With SCAN, we obtain for Ru₂Bi₂O₇ in Fd-3m a highest magnetic moment on any atom of 0.96 μ_B, a μ0M of 0.00 T, a magnitude of the spin polarization at the Fermi level of 0.00 % and an energy gain of the FM state over the most stable alternative spin configuration of -121 meV per magnetic atom. With phonons alone in PBEsol, at 300 K, we obtain for Sr₉O₇ in P-3m1 an electronic mean free path ℓ at T = 300 K of 10.7 nm. With DFT-r2SCAN, we obtain for Y₃CaO₂N₂ in P4/mmm a minimum principal-axis plasma energy ħω_p,min of 4.23 eV, an ωp,mid/ωp,max (principal values) of 0.91, a solar absorptance αs (flat surface) of 49 %, a daylight transmittance at a film thickness of 10 nm of 95 %, a plasmonic FOM (−Re ε/Im ε) at 633 nm of 0.50 and a reflectance at 633 nm of 35 %. With r²SCAN, from the optical spectrum, we obtain for SnPdMg in R-3m a ħω_p (Drude) of 5.52 eV. With r²SCAN0, we obtain for HoGeF₇ in P2₁/c (remark: 4f moments left out) a net magnetic moment μ of 0.00 Bohr magnetons per atom. Calculations on TaCd₂N₃ in Cmc2₁ with DFT-HSE06 yield a theoretical band gap of 2.23 eV. With DFT-PBEsol, we obtain for Pd₃LiH₄ in Pbam a compression modulus of 104 GPa. Calculations on K₂SnSi₃O₉·H₂O in P2₁2₁2₁ with DFT-r2SCAN yield an electron density-of-states effective mass of 0.51 mₑ, a density of states effective mass of holes mdh of 10.97 mₑ, a minimum interband spacing to the next-higher band over near-edge electron states of 0.79 eV, an electron effective mass in the lightest direction of 0.47 mₑ, an effective electron mass mn* in the direction of largest mass of 0.57 mₑ and an abs(Ec↑ − Ec↓) of 0.00 eV. With DFT-r2SCAN, we obtain for Al₂In₄AgLi₅Te₁₂ in I-4 a crystal density of 4.67 g/cm³, an energy relative to competing phases of 1 meV atom⁻¹ and an E_coh per atom of 3.02 eV/atom. With DFT-r2SCAN, we obtain for TiSiO₄ in Cmc2₁ a volume per atom of 11.1 Å³/atom. With r²SCAN+rVV10, we obtain for Pd2PtP4S2 in P21/c a ΔEf of -0.55 eV/atom. Calculations on ThCN in C2/m with r²SCAN with the gap of HSE06, with independent particles yield an extinction coefficient κ of the film at a wavelength of 193 nm of 1.69 and an index of refraction of the film at 193 nm of 2.15. Calculations on Ga₂ZnY in Cmcm with DFT-r2SCAN yield a smallest principal plasma frequency of 3.50 eV, a plasma frequency maximized over polarization directions of 4.98 eV, a ħω_p,a of 4.87 eV, an ωp (E ∥ b) of 3.50 eV, an ωp,c of 4.98 eV and a root-mean-square Fermi speed ⟨v_F²⟩^(1/2) of 7.07 10⁵ m/s. Calculations on Pt₃Li₂P in P4₁32 with DFT-r2SCAN yield a ΔEf of -0.76 eV/atom. With DFT-r2SCAN, we obtain for K₂P₂TeO₈ in P4bm a ΔEf of -2.10 eV/atom. Calculations on a (111)-oriented Sn₄Sb surface in C2/m with DFT-r2SCAN yield a surface energy γ of 0.36 J/m2. With DFT-r2SCAN, we obtain for a (10-11)-oriented Fe₁₆MnTi₇Si₈ surface in R3m a surface energy γ of 2.65 J/m2. With strained cells' stresses (r²SCAN), we obtain for Cu₂SiTe₃ in Cc (temperature: 900, bands: hse06, carriers: electrons, doping: 19) a longitudinal elastic constant cl (input to AMSET) of 96 GPa. Calculations on a (101)-oriented Ga₂MgSe₄ surface in I-4 with r²SCAN+rVV10 yield a surface energy γ of 0.63 J/m2. Calculations on Ag2GaAlTe4 in I-4 with DFT-r2SCAN yield a ΔEf of -0.39 eV/atom. With DFT-r2SCAN, we obtain for the (110) surface of Sc3TaO7 in C2/m a surface energy γ of 0.91 J/m2. Calculations on the (10-17) surface of BaY2Be2As4 in R-3m with r²SCAN+rVV10 yield an IP of 3.76 eV. With DFT-r2SCAN, we obtain for NbTa₃Tl₂O₁₁ in C2/c a compression modulus of 179 GPa. Calculations on KTaW2Si6N12 in P-62m with DFT-r2SCAN yield an elastic shear modulus of 62 GPa and a Young's modulus E of 158 GPa.